Mg4ZnS5 [I-4m2]
functional: r²SCAN
mean atomic volume: 22 Å³ per atom